{"formula": "clean Cu(100) single-crystal surface", "case": "ordered monolayer of the alkyne C20H38 (R-C≡CH → RCC* + ½ H2, R = octadecyl), packing density 4.51 molecules/nm², 2 per supercell", "xc": "optB88-vdW on rev-vdW-DF2 geometries", "remark": "not checked against measurements; noisy by about 0.05 eV", "bare-substrate work function [eV]": 4.83}
{"formula": "bare W(110)", "case": "ordered monolayer of the thiol C12H26S (R-SH → RS* + ½ H2, R = dodecyl), 4.04 molecules per nm², 2 per cell", "xc": "optB88-vdW on rev-vdW-DF2 geometries", "remark": "not checked against measurements; noisy by about 0.05 eV", "bare-substrate work function [eV]": 5.07}
{"formula": "bare Ru(0001)", "case": "ordered monolayer of the sulfonic acid C4H10O3S (R-SO3H → RSO3* + ½ H2, R = butyl), 4.54 molecules per nm², 2 per cell", "xc": "optB88-vdW on rev-vdW-DF2 geometries", "remark": "not checked against measurements; noisy by about 0.05 eV", "bare-substrate work function [eV]": 5.32}
{"formula": "bare Mo(110)", "case": "ordered monolayer of the carboxylic acid C9H18O2 (R-COOH → RCOO* + ½ H2, R = octyl), 3.58 molecules per nm², 1 per cell", "xc": "optB88-vdW on rev-vdW-DF2 geometries", "remark": "not checked against measurements; noisy by about 0.05 eV", "bare-substrate work function [eV]": 4.85}
{"formula": "clean Au(111) single-crystal surface", "case": "ordered monolayer of the thiol C11H24S (R-SH → RS* + ½ H2, R = undecyl), packing density 3.92 molecules/nm², 2 per supercell", "xc": "rev-vdW-DF2", "remark": "not checked against measurements; without the herringbone reconstruction", "bare-substrate work function [eV]": 5.49}
{"formula": "clean Co(0001) single-crystal surface", "case": "ordered monolayer of the phosphonic acid C12H27O3P (R-PO(OH)2 → RPO3H* + ½ H2, R = dodecyl), packing density 3.17 molecules/nm², 1 per supercell", "xc": "optB88-vdW on rev-vdW-DF2 geometries", "remark": "not checked against measurements; noisy by about 0.05 eV", "bare-substrate work function [eV]": 5.24}
{"formula": "clean Ir(111) single-crystal surface", "case": "ordered monolayer of the carboxylic acid C19H38O2 (R-COOH → RCOO* + ½ H2, R = octadecyl), packing density 4.49 molecules/nm², 2 per supercell", "xc": "r2SCAN+rVV10 on rev-vdW-DF2 geometries", "remark": "not checked against measurements", "bare-substrate work function [eV]": 5.64}